DFT results

Within DFT-PBEsol, the (100) surface of Zr2Ta2WC5 [C2/m] (9.2 Å film) is found to have a surface energy per unit area of 3.5 J m⁻². The (100) surface of BaFeP [P4/nmm] (5.7 Å film) was studied in DFT-HSE06 (remark: doubtful: it includes the strain energy of another functional's geometry), where its surface energy per unit area equals 0.2 J m⁻². The (010) facet of HfNbCoSi2 [C2/m] (3.8 Å film) was studied in MACE-MPA-0 (machine-learned potential), where its surface energy per unit area equals 2.2 J m⁻². Within HSEsol, the (101) facet of RuNi8 [I4/mmm] (12.7 Å film) (remark: doubtful: it includes the strain energy of another functional's geometry) is found to have a surface energy per unit area of 2.3 J m⁻². The (100) facet of Th2Pd2In [P4/mbm] (3.9 Å film) was studied in DFT-PBEsol, where its surface energy per unit area equals 1.6 J m⁻². The (11-20) facet of Au2AgCuIn [R3m] (4.5 Å film) was studied in DFT-PBEsol, where its surface energy per unit area equals 1.0 J m⁻². Within DFT-PBEsol, the (001) surface of Pb2SnS3 [Immm] (18.6 Å film) is found to have a surface energy per unit area of 0.4 J m⁻². The (110) surface of NiAlP [F-43m] (3.8 Å film) was studied in DFT-r2SCAN, where its surface energy per unit area equals 1.3 J m⁻². The (10-10) surface of TiCu2Al [P63/mmc] (7.1 Å film) was studied in PET-OMAD-S (machine-learned potential), where its surface energy per unit area equals 2.3 J m⁻². The (110) facet of La2AgCu [P4/mmm] (13.1 Å film) was studied in HISS (remark: doubtful: it includes the strain energy of another functional's geometry), where its surface energy per unit area equals 0.8 J m⁻². The (010) facet of PbN3Br [Pnma] (6.3 Å film) was studied in WC (remark: doubtful: it includes the strain energy of another functional's geometry), where its surface energy per unit area equals 0.3 J m⁻². Within DFT-PBEsol, the (100) surface of CuGaAl [P4/nmm] (16.3 Å film) is found to have a surface energy per unit area of 1.3 J m⁻². Within DFT-PBEsol, the (110) facet of Mn8Co [I4/mmm] (10.4 Å film) (remark: doubtful) is found to have a surface energy per unit area of 3.3 J m⁻². Within BEEF-vdW, the (100) facet of BaAl2Te4 [P4/nbm] (16.9 Å film) (remark: doubtful: it includes the strain energy of another functional's geometry) is found to have a surface energy per unit area of 0.2 J m⁻². The (001) facet of SrMg2Pt [Cmcm] (4.1 Å film) was studied in DFT-r2SCAN, where its surface energy per unit area equals 0.8 J m⁻². Within MS0, the (010) facet of Ag2SnSe3 [Fdd2] (6.4 Å film) (remark: doubtful: it includes the strain energy of another functional's geometry) is found to have a surface energy per unit area of 0.3 J m⁻².